Formula & Space group & System & Functional & Remark & Result \\
\hline
4H-SiC & P6$_3$mc & Cl dopant on a C site paired with a C vacancy, both defects at cubic (k) sites of the C sublattice, net magnetic moment 0 μB at q = +3 and 1 μB at q = +2, not the lowest-energy form but a metastable one at q = +3 & r2SCAN + one-dimensional multiphonon theory with HSE06 coupling & from an extrapolated curve; other routes probably dominate; such values missed their lab check badly, and real capture can be far faster & direct multiphonon capture cross-section at 300 K (electron capture at charge +3) 2.2e-21 cm² \\
monoclinic HfO2 & P21/c & S on O's site, on the O site with 3 Hf neighbours at a mean 2.08 Å, net spin 1 μB at charge +1 and 0 μB at charge 0 & HSE06 + one-dimensional multiphonon theory & it has rearranged away from the named sites; one charge is never the lowest (negative U); the host also self-traps holes; depends on where the coupling is taken; such values missed their lab check badly, and real capture can be far faster & direct multiphonon capture cross-section at 300 K (hole capture at charge 0) 1e-15 cm²; direct multiphonon capture cross-section at 150 K (hole capture at charge 0) 1e-15 cm²; direct multiphonon capture cross-section at 450 K (hole capture at charge 0) 1.2e-15 cm²; direct multiphonon capture coefficient at 300 K (hole capture at charge 0) 6.8e-09 cm³/s; activation energy of the capture cross-section near 300 K (hole capture at charge 0) 0.01 eV \\
beta-Si$_3$N$_4$ & P6$_3$/m & O dopant on a N site, 3-fold Si-coordinated N site, mean distance 1.74 Å, total magnetic moment 1 μB for q = -2 and 0 μB for q = -3, metastable configuration for q = -3 & HSE06 + one-dimensional multiphonon theory & it has rearranged away from the named sites; one charge is never the lowest (negative U); the repulsion is overstated; such values missed their lab check badly, and real capture can be far faster & direct multiphonon capture cross-section at 300 K (electron capture at charge -2) 1.5e-20 cm²; direct multiphonon capture cross-section at 150 K (electron capture at charge -2) 4.8e-22 cm²; direct multiphonon capture cross-section at 450 K (electron capture at charge -2) 7.3e-20 cm²; direct multiphonon capture coefficient at 300 K (electron capture at charge -2) 2.1e-13 cm³/s; activation energy of the capture cross-section near 300 K (electron capture at charge -2) 0.11 eV \\
wurtzite GaN & P63mc & F on N's site next to a vacancy of Ga, net spin 1 μB at charge 0 and 0 μB at charge -1 & HISS + one-dimensional multiphonon theory with HSE06 coupling & from an extrapolated curve; other routes probably dominate; such values missed their lab check badly, and real capture can be far faster & direct multiphonon capture cross-section at 300 K (hole capture at charge -1) 9.5e-19 cm² \\